Calculated properties

## TaNi2, (110)-oriented film, about 11 Å thick, with Fe for the outermost Ni
DFT (LDA) results
density of states N(E) averaged over approximately E_F ± 0.2 eV: 0.939 states/eV per atom
spin polarization around the Fermi energy: -34.39 %
highest spin magnetic moment among all atomic sites: 1.808 Bohr magnetons

## HfZrSi2O8 [I-4m2], neutral Si vacancy (site 2 of 2), 36-atom cell
DFT-PBE results
mean outward relaxation of the nearest neighbours around the defect: 0.076 angstrom
maximum displacement of a host atom from its unrelaxed position: 0.112 angstrom